* interfacial Mg in the Cu(111)/Si3N4(0001) coincidence interface (beta polymorph of Si3N4), one solute atom per 0.50 nm², matched at 9:1 surface cells, rotated by 0°, Si3N4 strained by -0.3% and -0.3%: DFT (PBEsol) (remark: the same calculation in r2SCAN missed its lab check; an idealized interface, with no sites tried inside the Si3N4; the conductor would break within itself first; the fracture surfaces are metastable; includes a transfer of charge that parted faces wouldn't have) Δ(2γ_int) per solute atom in the Rice-Wang model, solute on the Si3N4 fracture surface (negative = embrittling) -0.75 eV
* Ag at the Σ19 (331)[1-10] symmetric tilt grain boundary in fcc Cu, one solute atom per 1.11 nm²: RPBE (remark: only its sign in r2SCAN was checked against measurements) Rice-Wang change in work of separation per solute atom, solute at its most stable site on either fracture surface (negative if embrittling) -0.40 eV
* N impurity at the Σ9 (221)[1-10] symmetric tilt grain boundary in face-centered cubic Rh, one solute atom per 0.87 nm²: RPBE (remark: only its sign in r2SCAN was checked against measurements) Rice-Wang ΔW_sep per solute, no solute migration to a better surface site after cleavage (< 0 embrittling) -1.13 eV
* C interstitial at the coincidence-lattice interface between Si-terminated CoSi2(111) and Ti(0001), one solute atom per 0.86 nm², matched at 7:12 surface cells, rotated by 10.9°, Ti strained by -2.2% and -2.2%: DFT (r2SCAN) (remark: this method missed its lab check; an idealized interface, with no sites tried inside the Ti; the partner has distorted; the fracture surfaces are metastable; the host has moments that may be an artifact; the interface was relaxed in a higher electronic state; the conductor would break within itself first) Rice-Wang ΔW_sep per solute, solute retained on the cleaved Ti surface (< 0 embrittling) 0.52 eV, solute-induced change in work of separation, with the solute on the Ti side after fracture 0.10 J m-2
* NiAl (CsCl prototype), Σ3 (112)[1-10] symmetric tilt grain boundary, Ta on Ni site, one solute atom per 0.80 nm²: RPBE (remark: not checked against measurements) Rice-Wang change in work of separation per solute atom, solute at its most stable site on either fracture surface (negative if embrittling) -0.11 eV
* C dopant at the coincidence-site-lattice interface between Ru(0001) and two stacked graphene sheets, one solute atom per 0.82 nm², matched at 13:16 surface cells, rotated by 13.9°, graphene strained by -1% and -1%: RPBE+D4 (remark: the same calculation in r2SCAN missed its lab check; an idealized interface, with no sites tried inside the graphene) Rice-Wang strengthening energy η per solute atom (η < 0 for embrittlement, solute on the graphene side after separation) 5.42 eV
* Mo-site Cl at the symmetric tilt grain boundary with (114) boundary plane and [1-10] tilt axis in C11b MoSi2, one solute atom per 0.81 nm²: DFT (PBEsol) (remark: not checked against measurements; the fracture surfaces are metastable) Rice-Wang change in work of separation per solute atom, solute at its most stable site on either fracture surface (negative if embrittling) -5.79 eV
* P-for-Si substitution at the β-Si3N4(0001)/Si-terminated CoSi2(111) CSL interface, one solute atom per 0.49 nm², matched at 4:1 surface cells, rotated by 0°, Si3N4 strained by -1.2% and -1.2%: DFT (PBEsol) (remark: the same calculation in r2SCAN missed its lab check; an idealized interface, with no sites tried inside the Si3N4; the fracture surfaces are metastable) Δ(2γ_int) per solute atom in the Rice-Wang model, solute on the CoSi2 fracture surface (negative = embrittling) -0.81 eV
* Si substituting for Ni at the coincidence interface of NiAl(110) with Ta-terminated WC-type TaN(0001), one solute atom per 1.51 nm², matched at 13:20 surface cells, rotated by 16.1°, TaN strained by 1.5% and -0.6%: DFT (r2SCAN) (remark: this method missed its lab check; an idealized interface, with no sites tried inside the TaN; the host has moments that may be an artifact; the conductor would break within itself first) Δ(2γ_int) per solute atom in the Rice-Wang model, solute on the NiAl fracture surface (negative = embrittling) -0.02 eV, change in interfacial work of separation ΔW_sep per area, solute on the NiAl side after fracture 0.00 J m-2
* Mn substituting for Rh at the Σ3 (111)[1-10] symmetric tilt grain boundary in CsCl-type RhAl, one solute atom per 0.61 nm²: DFT (PBEsol) (remark: not checked against measurements; the fracture surfaces are metastable) Rice-Wang change in work of separation per solute atom, solute at its most stable site on either fracture surface (negative if embrittling) -1.03 eV
* interfacial Al in the Mo(110)/Si3N4(0001) coincidence interface (beta polymorph of Si3N4), one solute atom per 1.05 nm², matched at 15:2 surface cells, rotated by 19.5°, Si3N4 strained by 3.6% and 1.5%: RPBE (remark: the same calculation in r2SCAN missed its lab check; an idealized interface, with no sites tried inside the Si3N4; the fracture surfaces are metastable) Rice-Wang ΔW_sep per solute, solute retained on the cleaved Mo surface (< 0 embrittling) -0.42 eV
* hcp Ru (10-11)[1-210] symmetric tilt grain boundary containing N, one solute atom per 0.66 nm²: DFT (PBEsol) (remark: only its sign in r2SCAN was checked against measurements) Rice-Wang change in work of separation per solute atom, solute at its most stable site on either fracture surface (negative if embrittling) -2.30 eV
* B-for-Si substitution at the Si-terminated CoSi2(111)/Ta-terminated TaN(0001) (WC-type) CSL interface, one solute atom per 0.86 nm², matched at 7:12 surface cells, rotated by 10.9°, TaN strained by -2.2% and -2.2%: DFT (PBEsol) (remark: the same calculation in r2SCAN missed its lab check; an idealized interface, with no sites tried inside the TaN; the conductor would break within itself first) Δ(2γ_int) per solute atom in the Rice-Wang model, solute on the TaN fracture surface (negative = embrittling) 2.22 eV
* P at the Mo(110)/Si-terminated 3C-SiC(111) coincidence interface, one solute atom per 0.84 nm², matched at 6:5 surface cells, rotated by 19.5°, SiC strained by 2.3% and 0.2%: DFT (PBEsol) (remark: the same calculation in r2SCAN missed its lab check; an idealized interface, with no sites tried inside the SiC) Rice-Wang ΔW_sep per solute, solute retained on the cleaved Mo surface (< 0 embrittling) -1.17 eV
* Pd at the Σ3 (112)[1-10] symmetric tilt grain boundary in bcc Mo, one solute atom per 0.73 nm²: DFT (PBEsol) (remark: only its sign in r2SCAN was checked against measurements) Rice-Wang ΔW_sep per solute, no solute migration to a better surface site after cleavage (< 0 embrittling) -0.82 eV
* Mg at the coincidence interface of Cu(111) with two sheets of graphene, one solute atom per 0.66 nm², matched at 12:13 surface cells, rotated by 16.1°, graphene strained by -1.5% and -1.5%: rev-vdW-DF2 (remark: the same calculation in r2SCAN missed its lab check; an idealized interface, with no sites tried inside the graphene) Rice-Wang strengthening energy η per solute atom (η < 0 for embrittlement, solute on the graphene side after separation) 1.82 eV